First-principles data

Q: What does DFT (r2SCAN) give for ScNi2B2 in C2/c?
A: The B0 is 176 GPa.